Simulation summary

When the reaction O-H* + O-TiCl3* → (O)2TiCl2* + HCl (later ligand exchange; following O-H* + TiCl4 → O-TiCl3* + HCl; the grafted Ti is bonded to one O and two OH of the surface) on OH-terminated α-Al2O3(0001) with a bridging-OH coverage of 15.3 per nm² (1.37 nm² cell) is calculated with ωB97M-V//r²SCAN+rVV10 (remark: not checked against measurements), the best-site reaction energy, products separated is 1.05 eV.

When the reaction Al(dmap)(CH3)2* → Al(dmap)(CH3)* + CH3* on Al-terminated NiAl(100) (dmap: 1-dimethylamino-2-propoxide) is calculated with rev-vdW-DF2 (remark: this method puts whole depositions too far uphill), the surface reaction energy ΔE, each adsorbate in its own cell is -0.42 eV.

When Ni–N bond cleavage in adsorbed NiN, leaving Ni* and N*, on Ni2Al3(10-11) with Al termination is calculated with RPBE//rev-vdW-DF2 (remark: this method puts whole depositions too far uphill), the surface reaction energy ΔE, each adsorbate in its own cell is -1.67 eV.

When the reaction AsH2* → AsH* + H* (decomposition of an adsorbed fragment; the group's H moves to a surface Ge atom that is two bonds from its site, and its As atom bonds to a surface Ge atom that is two bonds from its site) at the two atoms of one dimer (Ge-AsH2 and Ge-H) on otherwise clean silicon (001)-(2×1) surface whose top atomic layer is germanium (2.36 nm² cell) is calculated with r²SCAN+rVV10 (remark: not checked against measurements; a bare dimer is flat rather than buckled in some state), the E_rxn to the product, at the best site located is -0.38 eV.

We ran optB88-vdW//rev-vdW-DF2 on SiHCl3(ads) → SiHCl2(ads) + Cl(ads) on Me-amd-precovered (1.9 nm⁻²) Ni/Si-terminated NiSi(111) (1.54 nm² cell, Me-amd: N,N'-dimethylacetamidinate) (remark: not checked against measurements; the layer rearranges into a higher form than its reference, and a lower one may exist; the search may have missed a lower arrangement of the layer) and found that its surface reaction energy ΔE, each adsorbate in its own cell is -1.12 eV.

We ran r²SCAN+rVV10//rev-vdW-DF2 on the reaction SiH4* + I* → SiH3* + HI* on Mo(110) precovered with 6.2 I per nm² (1.12 nm² cell) (remark: not checked against measurements; the layer rearranges into a higher form than its reference, and a lower one may exist; it may split as it lands; an adsorbed state may be short-lived) and found that its surface reaction energy ΔE, each adsorbate in its own cell is 1.24 eV.

We ran rev-vdW-DF2 on the reaction CH3N(CH)CH2CH(CH3)O* + O* → CH3N(C)CH2CH(CH3)O* + OH* on the Ni(111) surface (remark: not checked against measurements) and found that its surface reaction energy ΔE, each adsorbate in its own cell is -0.57 eV.

We ran PBE0-D3(BJ) on r²SCAN+rVV10 geometries on the reaction Si-O + HCl → Si-Cl + H-O of one molecule with one Si-O bond in amorphous SiO2 of ordinary density, built by bond switching (at one 1.63 Å bond picked for a low product, with the attacked Si bonded to 4 O, and the leaving O to 2 Si at an angle of 130° to the bond) (remark: the same calculation in r2SCAN+rVV10 missed its lab check on reaction energies; the glass is a bond-switching model) and found that its ΔrE relative to the infinitely separated molecule and glass, negative if exoergic is -0.20 eV.

We ran r²SCAN+rVV10 on the etch step (*Ge)(*GeH)2GeH + F2(g) → (*Ge)(*GeH)2GeF + HF(g) (F2 replacing H) on H-terminated Ge(110) (one H per surface Ge atom) (1.36 nm² cell) (remark: not checked against measurements) and found that its reaction energy from separated reactants to separated products is -6.06 eV.

We ran r²SCAN+rVV10//rev-vdW-DF2 on the reaction SiH3CH3* → CH3* + SiH3* on Si-terminated IrSi(011) (axes b < a < c) precovered with 5.1 F per nm² (1.57 nm² cell) (remark: not checked against measurements; it may split as it lands) and found that its surface reaction energy ΔE, each adsorbate in its own cell is -0.95 eV.

When the reaction CH3CH2CH2CH* → CH3CH2CH2C* + H* on Ir(100) is calculated with RPBE//rev-vdW-DF2 (remark: not checked against measurements), the surface reaction energy ΔE, each adsorbate in its own cell is -0.61 eV.

We ran r²SCAN+rVV10//rev-vdW-DF2 on the reaction WO2(C2H5)Cl* + H* → WO2Cl* + C2H6* on the W(110) surface (remark: this method puts whole depositions too far uphill) and found that its surface reaction energy ΔE, each adsorbate in its own cell is 0.40 eV.

When the transfer of one hydrogen atom from Si3H8* to the surface, leaving SiH3SiHSiH3*, on CoSi(100) (Co/Si-terminated, 4.3 preadsorbed PF3/nm²) (1.17 nm² cell) is calculated with optB88-vdW//rev-vdW-DF2 (remark: not checked against measurements; an adsorbate has partly split), the surface reaction energy ΔE, each adsorbate in its own cell is 0.39 eV.

We ran r²SCAN+rVV10 on the reaction In(CH3)3(g) → In(CH3)2* + CH3* (dissociative adsorption) at neighbouring atoms of two dimers in one row (bare Si and bare Si) on otherwise hydrogen-covered silicon (001)-(2×1) surface (2.36 nm² cell) (remark: not checked against measurements) and found that its product energy referenced to the separated reactants is -3.26 eV.

When the reaction Bi (adatom) + Si (top layer) → Bi (top layer) + Si (adatom) (an adatom's exchange into the top layer) on clean Si(001)-2×1 at an in-plane strain of −1.5% (2.29 nm² cell) is calculated with RPBE//r²SCAN+rVV10 (remark: not checked against measurements), the reaction energy (negative = exothermic) is 0.08 eV.

We ran r²SCAN on r²SCAN+rVV10 geometries on the reaction Si-O + HCl → Si-Cl + H-O of one molecule with one Si-O bond in a-SiO_x with x = 1.5 (simulation cell: Si44O66) (mean over 2 typical bonds) (remark: the same calculation in r2SCAN+rVV10 missed its lab check on reaction energies; the glass is a bond-switching model; at some sites the attacked bond doesn't fully break) and found that its ΔrE relative to the infinitely separated molecule and glass, negative if exoergic is 1.27 eV.